Calculations on the reaction O-H* + Ru(dmbd)(CO)3 → O-Ru(CO)3(dmbd·H)* (Ru(dmbd)(CO)3 = tricarbonyl(2,3-dimethylbutadiene)ruthenium) at a full inhibitor layer of (dimethylamino)trimethylsilane (bound by SiMe3(NMe2) + H* → SiC3H9* + C2H7N; 2.8 per nm²) on amorphous SiO2 with 4.1 OH per nm² (1.45 nm² cell, gas at 10 Pa) with transition-state theory on ωB97M-V//r2SCAN+rVV10 (remark: not checked against measurements; a higher saddle may lie on the way; one patch of a glass that a learned potential made; the slab has a lower form; with estimated vibrations) yield an Arrhenius parameter Ea for the rate constant from the adsorbed state at 250 °C of 3.58 eV, a base-10 logarithm of the unimolecular rate constant from the adsorbed state in s⁻¹ at 250 °C of -23.4, a log kb (base 10, backward reaction, s⁻¹) at 250 °C of -2.6 and a lg of the reactive collision probability at the surface at 250 °C of -36.8.
With HSE06 on r2SCAN geometries, we obtain for an O atom (neighbours Zn at 1.98 Å (which has 4 O), In at 2.09 Å (4 O), In at 2.10 Å (5 O); 3.52 Å from the defect) at an O vacancy holding one H (charge 0; as H on metal; the missing O was bonded to 1 In, 1 Ga and 1 Zn; nearest metals Zn at 1.9 Å, In at 2.3 Å, Ga at 3.2 Å, In at 3.7 Å and In at 3.8 Å) in underdense amorphous InGaZnO₄ of density 5.24 g/cm³ (remark: a learned potential made the glass; it may ionize in a larger cell; this form is never the stable one in HSE06) a s-projected atomic spin population (PAW sphere) of 0.011 electrons and a p spin population ρp inside the atom's PAW sphere of 0.012 electrons.